Calculated properties

1. a-InGaZnO₄ (cooling rate 270 K/ps), O atom (bonded to 2 Ga and 1 Zn at 1.84 to 1.95 Å), quenched sample no. 3, free of defects: r2SCAN meta-GGA (remark: such values missed their lab check; a learned potential made the glass) quadrupole coupling C_Q of ¹⁷O 4.11 MHz, field-gradient asymmetry η 0.61